Simulation summary

- gas-phase reaction Nb(NMe2)5 + H2O → Nb(NMe2)4(OH) + HNMe2: ωB97M-V//PBE0-D3(BJ) (remark: not checked against measurements) 298 K reaction enthalpy -45.6 kJ mol⁻¹, Gibbs free energy of reaction at 298 K and 1 bar -60 kJ mol⁻¹, Gibbs free energy of reaction at 500 K and 1 bar -69 kJ mol⁻¹, Gibbs free energy of reaction at 700 K and 1 bar -77 kJ mol⁻¹
- gas-phase reaction SiBrI3 → SiBrI2 + I: PBE0-D3(BJ) ΔH$_r$(T = 298 K) 267.7 kJ mol⁻¹, entropy change on reaction at a temperature of 298 K and a pressure of 1 bar 151 J/(mol K)
- gas-phase reaction SiH3(NC4H8) → SiH2 + pyrrolidine, NC4H8: pyrrolidino: ωB97M-V//PBE0-D3(BJ) (remark: not checked against measurements) 298 K reaction enthalpy 274.0 kJ mol⁻¹, Gibbs free energy of reaction at 298 K and 1 bar 228 kJ mol⁻¹, Gibbs free energy of reaction at 500 K and 1 bar 196 kJ mol⁻¹, Gibbs free energy of reaction at 700 K and 1 bar 165 kJ mol⁻¹
- the gas-phase reaction BH2OCH(CH2N(CH3)2)(CH3) → BH2OCH(CH2NCH3)(CH3) + CH3: CCSD(T)//PBE0-D3(BJ) (remark: not checked against measurements) ΔH$_r$(T = 298 K) 313.1 kJ mol⁻¹
- the gas-phase reaction TiCl4 + HF → TiFCl3 + HCl: PBE0-D3(BJ) (remark: not checked against measurements) 298 K reaction enthalpy -19.5 kJ mol⁻¹, reaction entropy at a temperature of 298 K and a pressure of 1 bar 14 J/(mol K)
- gas-phase reaction Al(CH3CH(CH2)CH3)3 → Al(CH3CH(CH2)CH3)2(CH3CHCH2) + CH3: optB88-vdW//PBE0-D3(BJ) (remark: not checked against measurements) ΔH$_r$(T = 298 K) 297.3 kJ mol⁻¹
- gas-phase oxidative addition RhCp(CO) + CH3OH → RhH(CH3O)Cp(CO): ωB97M-V//ωB97X-D3(BJ) (remark: this method missed its lab check on transition metals' reaction enthalpies) ΔH$_r$(T = 298 K) -45.6 kJ mol⁻¹, Δ$_r$G(100 °C, 1 bar) 18.3 kJ mol⁻¹, Δ$_r$G(200 °C, 1 bar) 36.0 kJ mol⁻¹, Δ$_r$G(300 °C, 1 bar) 53.5 kJ mol⁻¹, Δ$_r$G(400 °C, 1 bar) 71.0 kJ mol⁻¹
- the gas-phase reaction Al(CH2CHCH2)I2 → AlI2 + CH2CHCH2: rev-vdW-DF2//PBE0-D3(BJ) (remark: not checked against measurements) ΔH$_r$(T = 298 K) 234.7 kJ mol⁻¹
- exchange reaction ZnCl$_2$(g) + Al(C$_2$H$_5$)$_3$(g) → Zn(C$_2$H$_5$)Cl(g) + Al(C$_2$H$_5$)$_2$Cl(g): PW6B95-D3(BJ)//ωB97X-D3(BJ) (remark: not checked against measurements) ΔH$_r$(T = 298 K) -51.0 kJ mol⁻¹
- gas-phase reaction Si(OtBu)4 + H2O → Si(OH)(OtBu)3 + tBuOH: ωB97M-V//PBE0-D3(BJ) (remark: not checked against measurements) 298 K reaction enthalpy 11.8 kJ mol⁻¹, Gibbs free energy of reaction at 298 K and 1 bar -5 kJ mol⁻¹, Gibbs free energy of reaction at 500 K and 1 bar -18 kJ mol⁻¹, Gibbs free energy of reaction at 700 K and 1 bar -32 kJ mol⁻¹
- the gas-phase reaction CH3CH2NHCH3 → CH3NHCH2 + CH3: ωB97M(2)//PBE0-D3(BJ) ΔH$_r$(T = 298 K) 347.2 kJ mol⁻¹
- gas-phase reaction Al(C2H5)2(EtCp) → Al(cyclo[C(CH2)CHCHCHCH])(C2H5)2 + CH3: optB88-vdW//PBE0-D3(BJ) (remark: not checked against measurements) ΔH$_r$(T = 298 K) 284.3 kJ mol⁻¹